First-principles data

Compound & System & Functional & Remark & Optical (vertical) transition level ε_opt(-1→-2) with respect to the valence band maximum of amorphous InGa₃Zn₂O₈ [eV] & Franck-Condon relaxation energy in charge state -2 after the vertical transition from -1 [eV] & Optical (vertical) transition level ε_opt(-2→-1) with respect to the valence band maximum of amorphous InGa₃Zn₂O₈ [eV] & Franck-Condon relaxation energy in charge state -1 after the vertical transition from -2 [eV] & ΔQ (-1/-2) [amu^½ Å] \\
\hline
oxygen interstitial near the heterointerface of an amorphous Al₂O₃ film on amorphous InGa₃Zn₂O₈ & depth of 0.2 Å in amorphous InGa₃Zn₂O₈ from interface 1, 1 O neighbor(s) in charge state +2, 2 Ga and 2 Zn neighbor(s) in charge state -2 & HSE06 hybrid DFT & one site in one model; a metastable level; its depth differs with its charge; this method missed its lab check; includes rebonding & 3.32 & 1.61 & 0.47 & 1.24 & 8.8 \\